Calculated properties

Crystal  Space group  Method  Remark  Formation energy [eV atom⁻¹]
monoclinic Ba2Fe3CuGa10  Cm  GGA-PBEsol  -  -0.25
tetragonal ordered Sc0.625Al0.375N  P4mm  r²SCAN  -  -1.80
trigonal TaMo5  P-3m1  r²SCAN+D3(BJ)-ATM+SOC  doubtful: it includes the strain energy of another functional's geometry  -0.09
orthorhombic CsYLuBr7  Amm2  r²SCAN  -  -2.21
BaSr2Y3Ag3In3  Imm2  PET-OMAD-S (machine-learned potential)  -  -0.28
trigonal PbBiSbO6  P312  r²SCAN  -  -1.32
MgZnSiGeO6  Cm  HSE  -  -2.10
orthorhombic Sc8AlInBi2N4  Imm2  r²SCAN  -  -1.30